HO2Sc (Cmc2_1), at 2 GPa; r²SCAN+D3(BJ); lattice constant a 3.231 Å; lattice constant b 12.57 Å; lattice constant c 4.027 Å; density 3.166 g/cm³; mean distance to the nearest neighbour 1.535 Å; shortest distance from Sc to its first shell of neighbours 2.068 Å [measured: HO2Sc (orthorhombic, Cmcm) at ambient pressure: density = 3020 kg/m³]
PtSe2, sheet, +2% biaxial strain in its plane; RPBE; ionization potential 5.58 eV
GeO6Si2 (C222); DFT (PBEsol); lattice constant a 5.143 Å; lattice constant b 9.048 Å; lattice constant c 5.670 Å; density 2.830 g/cm³; mean distance to the nearest neighbour 1.630 Å; shortest distance from Ge to its first shell of neighbours 1.731 Å
Ta3TiVC5 (I4mm), +1.5% uniaxial strain along [001]; DFT (PBE); lattice constant a 3.110 Å; lattice constant c 22.30 Å; density 10.80 g/cm³; mean distance to the nearest neighbour 2.186 Å; shortest distance from V to its first shell of neighbours 2.186 Å; longest distance from V to its first shell of neighbours 2.199 Å
FeGeMg (P-62m); DFT (PBEsol); magnetic moment 0.61 μB/atom
Al2PAs (Pmn21); GW (G0W0 from PBE); calculated smallest direct gap 2.073 eV
ordered Hf0.25Zr0.75C (Pm-3m), +2.4% biaxial strain in the (110) plane, other dimensions held; DFT (PBE); density of states within about 0.2 eV of the Fermi level 0.146 states/eV per atom
AlB2N3 (Fmm2), at 3 GPa; GW (G0W0 from PBE); calculated band gap 3.86 eV
Be12Ti (I4/mmm); PW91; volume 8.6 Å³/atom
ordered InGa0.5Al0.5O3 (Cm), +2% biaxial strain in the (001) plane; DFT (PBE); energy relative to the unstrained cell 5.067 meV/atom; mean in-plane stress, positive in tension 3.452 GPa
Bi3In5 (I4/mcm), -0.75% uniaxial strain along [110]; DFT (PBE); density of states within about 0.4 eV of the Fermi level 0.527 states/eV per atom; energy relative to the unstrained cell 0.247 meV/atom; uniaxial stress, positive in tension -0.267 GPa
RhTe2 (Pnnm); DFT (PBEsol); density 8.457 g/cm³; mean distance to the nearest neighbour 2.640 Å; lattice constant a 5.396 Å; lattice constant b 6.402 Å; lattice constant c 4.071 Å; mean distance from the Rh site to its 6 nearest neighbours 2.655 Å [measured: RhTe2 (pyrite, Pa-3): density = 8.89 g/cm³ (polycrystal, X-ray density from lattice parameter)]